First-principles data

Crystal	Space group	Case	Functional	Remark	Result
FeP4 (iron tetraphosphide)	#15	-	r2SCAN	without LO-TO splitting	highest phonon wavenumber at q = 0 (without LO–TO splitting) 573 1/cm
Sr2NCl (strontium nitride chloride)	#166	-	r2SCAN with independent particles and HSE06's gap	-	electronic contribution to the relative permittivity at the independent-particle level 4.20; νd 11.6; difference in optical absorption threshold between polarizations 0.02 eV; photovoltaic efficiency limit for an absorber thickness of 500 nm 5.2 %; α(589 nm) 0.00 per μm
Pb3SnSiS7	#173	-	r2SCAN+rVV10	-	E_form -0.66 eV atom⁻¹
ScCoAl4Si	P4/mmm	-	PBEsol	-	ρph(300 K) along the most conductive axis 9.64 μΩ-cm; resistivity anisotropy ρ_max/ρ_min 3.85; phonon-limited electrical resistivity at 77 K from the Ziman formula 1.39 μΩ-cm; temperature coefficient of the phonon-limited resistivity at 300 K 0.39 % per K; Drude transport lifetime τtr at T = 300 K 17.0 fs; DFT-PBEsol intraband plasma frequency 4.74 eV
PrN2	#15	-	r2SCAN	-	E_form -0.89 eV atom⁻¹
ScCu4Sn	#216	-	r2SCAN	-	theoretical density 7.95 g/cc; formation energy ΔEcp relative to the most competing phases 98 meV atom⁻¹; E_coh per atom 4.02 eV atom⁻¹; D(EF) 0.64 per eV per atom
Ta3SeS5	P31m	-	r2SCAN+rVV10	-	photon-energy span of the hyperbolic band 0.29 eV; chroma in the L*a*b* color space 24; L* value 71; a* (CIE 1976 L*a*b*) -1; b* value 24; plasma energy (minimum over polarisation directions) 1.75 eV
Zr3In	#139	-	r2SCAN, from the Fermi surface	-	average unscreened plasma frequency 3.69 eV
Zn12Sb2S15	#8	-	r2SCAN+rVV10	-	calculated band gap 1.79 eV
RbNaSiO3	#7	-	PBEsol	-	volume per atom 15.1 Å³/atom
Th2Si(P2O7)3	#2	no spin	r2SCAN	-	theoretical density 3.93 g/cc; E_coh per atom 6.00 eV atom⁻¹
NiCuAu2	Fm-3m	-	r2SCAN	-	net spin moment 0.00 μB per atom
ordered Ta1.5Nb0.5CS2	#156	-	r2SCAN, from the Fermi surface	-	average unscreened plasma frequency 4.00 eV
RbNb3Sn2Bi2	#166	-	r2SCAN	-	E_form -0.25 eV atom⁻¹
Li4Zn5Si3	#25	-	r2SCAN+rVV10	-	volume per atom 14.3 Å³/atom
Cs2Mo3O9(SeO3)	#173	-	r2SCAN	-	high-frequency dielectric constant ε∞ 4.01; min ω_opt(Γ) 25 1/cm; highest Γ-point phonon frequency including LO–TO splitting 979 1/cm; average frequency ω_avg of the polar lattice vibrations 90 1/cm